First-principles data

* monoclinic In2V2O7(110) (C2/m, no. 12), 10.3 Å thick film: r2SCAN valence band maximum below the vacuum level 5.73 eV
* hexagonal CaCuSb(11-20) (P63/mmc, no. 194), 8.8 Å thick film: r2SCAN+SOC valence band maximum below the vacuum level 4.02 eV
* rhombohedral InAl4P3Sb2(11-20) (R3m, no. 160), 6.2 Å thick film: HSE06 valence band maximum below the vacuum level 5.56 eV
* Ag2SnSe3 (Cmc21), (010) surface, 11.0 Å film: r2SCAN+D3(BJ)-ATM valence band maximum below the vacuum level 5.65 eV
* Ra2TeH2, slab model of the (101) surface, with a thickness of about 8 Å, orientation given in the ordered crystal's own axes: r2SCAN valence band maximum below the vacuum level 2.70 eV
* monoclinic Tl2Se3(010) (C2/c, no. 15), 6.3 Å thick film: r2SCAN valence band maximum below the vacuum level 4.66 eV
* BiInSe3 (Pnma), (001) surface, 13.5 Å film: HSE06 valence band maximum below the vacuum level 6.01 eV
* monoclinic ordered GaSe0.75S0.25 (C2/m, no. 12), 2D form, 3 monolayers: PBEsol+D3(BJ) (remark: doubtful) valence band maximum below the vacuum level 5.38 eV
* MgHg2Te3 (Cmc21), (100) surface, 13.7 Å film: HSE06 valence band maximum below the vacuum level 5.79 eV
* trigonal HfTi2SiC4(11-20) (P3m1, no. 156), 5.0 Å thick film: r2SCAN+rVV10 valence band maximum below the vacuum level 4.01 eV
* orthorhombic MoSeTe (Pnnm, no. 58), 2D form, 2 monolayers: r2SCAN valence band maximum below the vacuum level 5.12 eV
* TeAsCl, neutral vacant Te site in a sheet, 36 atoms per supercell: HISS (remark: doubtful) valence band maximum below the vacuum level 6.79 eV
* trigonal BaSrZn2Sn2(11-20) (P-3m1, no. 164), 4.6 Å thick film: r2SCAN valence band maximum below the vacuum level 3.23 eV
* SrO2 (Immm), (100) surface, 6.3 Å film: r2SCAN+D3(BJ)-ATM valence band maximum below the vacuum level 3.15 eV
* monoclinic Mg2V2O7(110) (C2/m, no. 12), 15.1 Å thick film: HISS valence band maximum below the vacuum level 9.24 eV
* tetragonal BeCdO2(110) (I-42d, no. 122), 4.9 Å thick film: HSE06 valence band maximum below the vacuum level 6.53 eV